Simulation summary

At the r²SCAN level, Au3 Ca4 Pd1 [Pmm2, No. 25] shows a CIE L* of 76, a CIE a* of 2, a colour coordinate b* of 5 and a C*_ab of 6. At the r²SCAN level, Ge3 Ir1 La2 [Pmm2, No. 25] shows a CIE L* of 76, a CIE a* of -1, a colour coordinate b* of 2 and a C*_ab of 2. At the r²SCAN level, SrPdSn2Si [I4mm] shows a CIE L* of 78, a CIE a* of -1, a colour coordinate b* of -5 and a C*_ab of 5. At the r²SCAN level, Ga1 Ta1 Zr1 [Fmmm, No. 69] shows a CIE L* of 76, a CIE a* of 2, a colour coordinate b* of 0.00 and a C*_ab of 2. At the r²SCAN level, Ca3Pt4Ge4 [Immm] shows a CIE L* of 74, a CIE a* of -1, a colour coordinate b* of 4 and a C*_ab of 4. According to r²SCAN, La2NiGa8 [P4/mmm] has a CIE L* of 86, a CIE a* of -2, a colour coordinate b* of 2 and a C*_ab of 3. At the r²SCAN level, Si2 V2 W1 [P4/mbm, No. 127] shows a CIE L* of 76, a CIE a* of 3, a colour coordinate b* of 4 and a C*_ab of 5. At the r²SCAN level, Fe1 Ru4 Ta5 [P4/mmm, No. 123] shows a CIE L* of 77, a CIE a* of 0.00, a colour coordinate b* of -2 and a C*_ab of 2. According to r²SCAN, Ba1 Ni1 P2 Rh1 [I-4m2, No. 119] has a CIE L* of 63, a CIE a* of 7, a colour coordinate b* of -3 and a C*_ab of 7. At the r²SCAN level, Au1 Ca5 Sn4 [P4/mmm, No. 123] shows a CIE L* of 82, a CIE a* of 2, a colour coordinate b* of 21 and a C*_ab of 21. According to r²SCAN, NbCoRuAl [F-43m] has a CIE L* of 76, a CIE a* of -1, a colour coordinate b* of -7 and a C*_ab of 7. According to r²SCAN, Cr1 Ni1 Rh1 Ru1 [Pmmm, No. 47] has a CIE L* of 86, a CIE a* of 0.00, a colour coordinate b* of -1 and a C*_ab of 1. According to r²SCAN, Ir5 Rh1 [Cmmm, No. 65] has a CIE L* of 90, a CIE a* of 0.00, a colour coordinate b* of -1 and a C*_ab of 1. At the r²SCAN level, Ru1 Ta1 Ti2 [P4/mmm, No. 123] shows a CIE L* of 79, a CIE a* of 1, a colour coordinate b* of -4 and a C*_ab of 4. At the r²SCAN level, Au3 Ca2 Zn5 [P-4m2, No. 115] shows a CIE L* of 89, a CIE a* of -3, a colour coordinate b* of 10 and a C*_ab of 10. According to r²SCAN, Sc6Ni16Ga7 [Fm-3m] has a CIE L* of 80, a CIE a* of 1, a colour coordinate b* of 7 and a C*_ab of 7.